First-principles data

gold cobalt arsenide (AuCoAs₂) (P3̄m1), biaxially strained by +1.5% in the (101̄0) plane / PBE / volume 17.2 Å3/atom